Calculated properties

DFT-r2SCAN run on ordered Mg0.25Zn0.75S0.5Se0.5 [No. 160], +1% [0001] uniaxial strain, lateral dimensions fixed (remark: without LO-TO splitting) finished: highest zone-center phonon frequency = 373 cm-1
optB88-vdW run on Sn3PbSi2 [Imm2] finished: volume = 32 Å³/atom
DFT-PBEsol run on IrRh7 [Fm-3m] finished: lowest optical phonon at the zone centre (negative if imaginary) = 125.8 cm⁻¹, electron-phonon coupling constant λ = 0.379, electrons' mean free path at 300 K = 7.415 nm
optB88-vdW run on Al2SeSBr2 [No. 2] finished: volume = 27 Å³/atom
DFT-PBEsol run on ordered Sr0.5Ca0.5NbB4 [No. 71] finished: density of states within about 0.4 eV of the Fermi level = 0.279 states/eV per atom, shear modulus (Hill average) = 179.4 GPa, Young's modulus (Hill average) = 408.0 GPa, Poisson's ratio (Hill average) = 0.137, longitudinal speed of sound in a polycrystal = 9.051 km/s, transverse speed of sound in a polycrystal = 5.869 km/s
HISS+SOC run on CaLaZnSbO6 [Cm] finished: calculated band gap = 5.6 eV
DFT-HSE06 run on L12 TaCo3 [No. 221], (001)-plane biaxial strain: +1.5%, cell clamped out of plane finished: calculated band gap = 0.0 eV
rSCAN run on AuNCO [No. 63] (remark: doubtful: it includes the strain energy of another functional's geometry) finished: formation energy = 0.4 eV/atom
DFT-r2SCAN run on BaSc2Ag3 [No. 123], cell parameters taken from BaY2Ag3 finished: density of states within about 0.2 eV of the Fermi level = 0.830 states/eV per atom, Drude plasma energy (mean over directions) = 3.572 eV, Drude plasma energy (in the basal plane) = 4.089 eV, Drude plasma energy (along c) = 2.198 eV, resistivity times mean free path, ρλ (mean over directions) = 16.18 10⁻¹⁶ Ω m², resistivity times mean free path, ρλ (in the basal plane) = 13.06 10⁻¹⁶ Ω m²
DFT-HSE06 run on Sr3VPO8 [No. 160] finished: calculated smallest direct gap = 5.703 eV, hole mass (harmonic mean over directions) = 2.441 m_e, shear modulus (Hill average) = 37.44 GPa, Young's modulus (Hill average) = 98.27 GPa, elastic constant C11 = 129.5 GPa, elastic constant C12 = 58.32 GPa
DFT-PBEsol run on ZnWO4 [P2/c], +1.2% uniaxial strain along [001] finished: energy relative to the unstrained cell = 0.967 meV/atom, uniaxial stress, positive in tension = 2.388 GPa
HISS+SOC run on RbHgGaF6 [No. 149] finished: elastic constant C33 = 27.52 GPa, elastic constant C44 = 11.05 GPa, Poisson's ratio (Hill average) = 0.338, longitudinal speed of sound in a polycrystal = 3.134 km/s, transverse speed of sound in a polycrystal = 1.550 km/s, elastic Debye temperature = 196.4 K
SevenNet-0+D3(BJ) (machine-learned potential) run on ordered Ga0.25Al0.75As0.75Sb0.25 [No. 156] finished: volume = 24 Å³/atom
PET-OMat-S (machine-learned potential) run on ordered In0.5Al0.5Sb [No. 160] finished: energy relative to the P-4m2 structure = 6.70 meV/atom
DFT-HSE06 run on Ba2Ga [No. 140] finished: formation energy = -0.2 eV/atom
DFT-PBEsol run on SrCaMgSe3 [No. 15] (remark: doubtful) finished: mean electron effective mass = 0.39 m_e